Simulation summary

| crystal | symmetry | method | calculated minimum direct energy gap less the fundamental gap with the dielectric-dependent range-separated hybrid DD-RSH-CAM [eV] |
|---|---|---|---|
| (SF3)(BF4) | Pnma | DD-RSH-CAM | 0.02 |
| lanthanum sulfide iodide (LaSI) | Pbca | DD-RSH-CAM with spin-orbit coupling | 0.00 |